[PBEsol on HSE06 geometries] α-germanium, Sb–vacancy pair (E center), at the measured lattice, charge 0, spin 1/2, about Cs symmetry, nucleus: Sb with 3 Ge at 2.64 to 2.66 Å, part of the defect, 3.56 Å from the atom with the most spin (remark: another electronic state than HSE06's; the isotropic part lacks core polarization; in a test radical the isotropic part was over 25% off the all-electron value): A_iso(¹²¹Sb) = 282 MHz, axial hyperfine parameter b of ¹²¹Sb (A∥ = A_iso + 2b) = -10.9 MHz